Computed values

TiSnO4 (Cmmm)
functional: DFT (r2SCAN)
clamped-ion permittivity ε∞ computed with the r2SCAN functional: 5.24

Ca3CdO4 (R-3m)
functional: DFT (r2SCAN)
clamped-ion permittivity ε∞ computed with the r2SCAN functional: 3.87

SrThP2 (I41/amd)
functional: DFT (r2SCAN)
clamped-ion permittivity ε∞ computed with the r2SCAN functional: 11.33

Ac2Ge2O7 (P21/c)
functional: DFT (r2SCAN)
clamped-ion permittivity ε∞ computed with the r2SCAN functional: 3.29

BeSn(PO4)2 (C2)
functional: DFT (r2SCAN)
clamped-ion permittivity ε∞ computed with the r2SCAN functional: 2.95

ordered Hf0.5Zr0.5O2 (I-4m2)
functional: DFT (r2SCAN)
clamped-ion permittivity ε∞ computed with the r2SCAN functional: 4.00

Ag3Sn2Si3P6 (I-43m)
functional: DFT (r2SCAN)
clamped-ion permittivity ε∞ computed with the r2SCAN functional: 21.49

ordered Mg0.5Zn0.5F2 (Cmmm)
functional: DFT (r2SCAN)
clamped-ion permittivity ε∞ computed with the r2SCAN functional: 2.16

Rb3TbF6 (I4/mmm)
functional: DFT (r2SCAN)
clamped-ion permittivity ε∞ computed with the r2SCAN functional: 1.88

Sb4TeS5 (Pmn21)
functional: DFT (r2SCAN)
clamped-ion permittivity ε∞ computed with the r2SCAN functional: 11.26

MoBSe3 (P-3m1)
functional: DFT (r2SCAN)
clamped-ion permittivity ε∞ computed with the r2SCAN functional: 10.72

FrH (Pm-3m)
functional: DFT (r2SCAN)
clamped-ion permittivity ε∞ computed with the r2SCAN functional: 3.57